DFT results

DFT (r2SCAN) gives La3AgAl3Sn2 [P-62m] an Al-site Vzz of 1.16 ×10²¹ V/m², an Al-site field-gradient asymmetry parameter of 0.49, a magnitude of e²qQ/h at the Al site of 4.13 MHz, a highest pure quadrupole resonance frequency of aluminum of 1.19 MHz, a Sn-site Vzz of -20.4 ×10²¹ V/m² and a Sn-site field-gradient asymmetry parameter of 0.00.
DFT (r2SCAN) predicts that Sr3Pd2Ag [Pnma] has a Pd 4d electron count per atom (filled states) of 9.7, a centre of gravity of the occupied Pd 4d states with respect to the Fermi energy of -2.50 eV, an Ag 4d electron count per atom (filled states) of 9.9 and a centre of gravity of the occupied Ag 4d states with respect to the Fermi energy of -5.21 eV.
DFT (r2SCAN) predicts that Pr2Ir2O7 [Fd-3m] has an Ir–O nearest-neighbor distance of 2.03 Å and a Pr–O nearest-neighbor distance of 2.26 Å.
r2SCAN shifted to the HSE06 gap predicts that Pb2O3 (lead sesquioxide) [Pnma] has a refractive index na at 589 nm of 3.24, a b-axis refractive index at 589 nm of 2.40 and a refractive index n in the crystallographic c direction at λ = 589 nm of 2.90.